Calculated properties

Within r2SCAN meta-GGA, Sc1 Zr1 (Pbcm, orthorhombic) (superlattice with a 2 + 2 repeat) is found to have a resistivity at 300 K of 97.2 μΩ cm.

Ga2 La1 Ni4 Zr1 (P-6m2, hexagonal) was studied in DFT (PBEsol), where its bulk modulus equals 119 GPa.

Within r2SCAN meta-GGA, zinc-blende gallium nitride (F-43m, cubic) (shear strain of +1.5% between the [110] and [001] directions) is found to have a mean distance to the nearest neighbour of 1.942 Å, a shortest distance from Ga to its first shell of neighbours of 1.942 Å and a longest distance from Ga to its first shell of neighbours of 1.954 Å.

Within r2SCAN meta-GGA, Mg1 Rh1 Zr2 (P4mm, tetragonal) (uniaxially strained by +1.5% along [110], zero transverse strain) is found to have a density of states within about 0.2 eV of the Fermi level of 0.470 states/eV per atom, a mean Fermi velocity of 4.196 10⁵ m/s, an energy relative to the unstrained cell of 2.277 meV/atom and a uniaxial stress, positive in tension of 2.487 GPa.

When PbTe (Fm-3m) is measured, the shear modulus is 21.1 GPa (300 K, from measured sound speeds, ultrasonic pulse-echo) and the Young's modulus is 54.1 GPa (300 K, ultrasonic pulse-echo). Within r2SCAN meta-GGA, lead telluride (P63/mmc, hexagonal) is found to have a shear modulus (Hill average) of 21.70 GPa, a Young's modulus (Hill average) of 55.42 GPa, an elastic constant C11 of 57.18 GPa, an elastic constant C12 of 27.97 GPa and an elastic constant C13 of 33.07 GPa.

β-oxalic acid (C2H2O4) (at a pressure of 3 GPa) was studied in r2SCAN+D3(BJ), where its longest distance from O to its first shell of neighbours equals 1.223 Å and its change in volume equals -10.35 %.

Al3 V1 W2 (P4/mmm, tetragonal) was studied in HSE06 hybrid DFT (remark: doubtful: the cell isn't fully relaxed), where its volume equals 14.7 Å³ per atom.

Within SG4, As1 Ga2 In2 Sb3 (Pmm2, orthorhombic) (-2% (100) biaxial strain) is found to have a computed band gap of 0.00 eV.